DFT results

## Mo3VS6Se2 (Cm), neutral S vacancy (site 6 of 6), 24-atom cell, from the pure elements
rVV10 results
E_form: 2.87 eV

## tetragonal Ti3TaRu2 (P4/mmm, tetragonal), neutral ruthenium on the titanium site (8-fold site), 24-atom supercell, referenced to the pure elements
DFT (r2SCAN) results
E_form: 2.91 eV

## PdCu2In (P4/mmm), neutral Cu vacancy, 32-atom cell, from the pure elements
SevenNet-0 (machine-learned potential) results
E_form: 0.22 eV

## tetragonal TaFe2Ni9 (P4/mmm, tetragonal), neutral nickel monovacancy (site 1 of 4), 48-atom supercell, referenced to the pure elements
DFT (PBEsol) results
E_form: 1.77 eV

## rhombohedral ZrNb2N3 (R32, rhombohedral), neutral zirconium on the niobium site (site 2 of 2), 48-atom supercell, referenced to the pure elements
DFT (r2SCAN) results
E_form: -1.07 eV

## CoNi3Cu2Al6 (Amm2), neutral Cu-on-Ni antisite (site 1 of 3), 24-atom cell, from the pure elements
DFT (PBEsol) results
E_form: 0.84 eV

## tetragonal NbW3Si8 (P4/mmm, tetragonal), neutral silicon monovacancy (site 2 of 4), 48-atom supercell, referenced to the pure elements
hybrid DFT (HSE06) results
remark: doubtful: it includes the strain energy of another functional's geometry
E_form: 3.23 eV

## tetragonal In2SbBi (I-42d, tetragonal), neutral bismuth monovacancy, 32-atom supercell, referenced to the pure elements
DFT (r2SCAN) results
remark: doubtful
E_form: 2.39 eV

## tetragonal KIn2ClBr2 (I4/mmm, tetragonal), neutral potassium monovacancy, 30-atom supercell, referenced to the pure elements
DFT (PBEsol) results
E_form: 2.73 eV

## tetragonal Pd4AuIn3 (P4/mmm, tetragonal), neutral indium monovacancy (site 3 of 3), 32-atom supercell, referenced to the pure elements
DFT (PBEsol) results
remark: doubtful
E_form: 1.39 eV

## Pt2Pd8Bi (P-1), neutral Pt vacancy, 33-atom cell, from the pure elements
hybrid DFT (HSE06) results
remark: doubtful: it includes the strain energy of another functional's geometry
E_form: 1.48 eV

## orthorhombic ordered In1.5Ga1.5S4 (Imm2, orthorhombic), neutral gallium monovacancy (6-fold site), 28-atom supercell, referenced to the pure elements
DFT (PBEsol) results
E_form: 0.15 eV

## tetragonal Ti3MnPd4 (P4/mmm, tetragonal), neutral manganese on the titanium site (8-fold site), 32-atom supercell, referenced to the pure elements
SevenNet-0 (machine-learned potential) results
E_form: 0.92 eV

## hexagonal PtPd (P-6m2, hexagonal), neutral platinum monovacancy, 36-atom host supercell, Pt-rich regime
optPBE-vdW results
remark: doubtful: it includes the strain energy of another functional's geometry
E_form: 0.95 eV

## trigonal Ba3Sc2ZrO9 (P-3m1, trigonal), neutral barium monovacancy (site 1 of 2), 30-atom supercell, referenced to the pure elements
OFR2 results
remark: doubtful: it includes the strain energy of another functional's geometry
E_form: 9.60 eV

## In3Ga2AlAs6 (Pm), neutral As-on-Ga antisite (site 1 of 2), 24-atom cell, from the pure elements
hybrid DFT (HSE06) results
remark: doubtful: it includes the strain energy of another functional's geometry
E_form: 2.21 eV

## HfV2WO10 (P4), neutral O interstitial, 28-atom cell, from the pure elements
hybrid DFT (HSE06) results
remark: doubtful: it includes the strain energy of another functional's geometry
E_form: 0.65 eV

## PbNbO3 (Pm-3m), neutral Pb vacancy, 40-atom cell, from the pure elements
DFT (r2SCAN) results
E_form: -1.94 eV

## cubic V6AlSn (Pm-3, cubic), neutral tin monovacancy, 32-atom supercell, referenced to the pure elements
r2SCAN+SOC results
E_form: 3.75 eV

## Ta8W (I4/mmm), neutral N interstitial, 27-atom cell, W-rich
optPBE-vdW results
remark: doubtful: it includes the strain energy of another functional's geometry
E_form: -2.35 eV

## Sc5CuS8 (F-43m), neutral Cu-on-S antisite (next to 1 Cu and 3 Sc), 28-atom cell, from the pure elements
hybrid DFT (HSE06) results
remark: doubtful: it includes the strain energy of another functional's geometry
E_form: 4.70 eV

## monoclinic TiMo6Al (C2/m, monoclinic), neutral oxygen interstitial, 24-atom supercell, referenced to the pure elements
AM05 results
remark: doubtful: it includes the strain energy of another functional's geometry
E_form: -1.86 eV

## AuCu3 (I4/mmm), neutral Au vacancy, 32-atom cell, Cu-rich
DFT (PBEsol) results
E_form: 1.58 eV

## hexagonal Hf4GePN2 (P-6m2, hexagonal), neutral oxygen interstitial, 32-atom supercell, referenced to the pure elements
DFT-LDA results
remark: doubtful: it includes the strain energy of another functional's geometry
E_form: -3.02 eV